Computed values

Compound; Space group; System; Method; Result
Ta2NbMo2S10; #8; two-dimensional crystal, 1 layer; rVV10; near-Fermi-level density of states (DOS, window half-width ≈ 0.2 eV) 0.477 states/eV per atom
Cs2SnCl2At2(100); #139; 11.1 Å film; DFT (r2SCAN); surface energy σ 0.14 J/m2